Computed values

## 2H-SiC
DFT-PBE results
calculated band-gap energy: 2.30 eV
experiment: band gap = 3.2 eV (2H)

## InAl₃Sb₂As₂ in #25
SCAN results
formation energy per atom: -0.33 eV atom⁻¹